DFT results

| compound | theory | remark | upper bound on log10(k∞/s⁻¹) at 200 °C | upper bound on log10(k∞/s⁻¹) at 300 °C | upper bound on log10(k∞/s⁻¹) at 400 °C |
|---|---|---|---|---|---|
| gas-phase reaction [Ga(NCO)3]2 → 2 Ga(NCO)3 | a collision-limit estimate on CCSD(T)//PBE0-D3(BJ) | not checked against measurements | 1.0 | 4.1 | 6.3 |
| the gas-phase reaction HfCp2(NMe2)2 → HfCp2(NMe2) + NMe2 | a collision-limit estimate on r2SCAN-D4//PBE0-D3(BJ) | not checked against measurements | -11.3 | -5.8 | -2.0 |